{"formula": "non-crystalline SiO2 with 4.1 surface OH per nm²", "case": "reaction O-SiHMe2* + H2O → O-SiMe2(OH)* + H2 (co-reactant's ligand exchange; following O-H* + SiH2Me2 → O-SiHMe2* + H2; the grafted Si is bonded to one O of the surface), 1.45 nm² cell", "xc": "r²SCAN+rVV10", "remark": "one patch of a glass that a learned potential made", "lower bound on ν_imag at the transition state [cm⁻¹]": 785}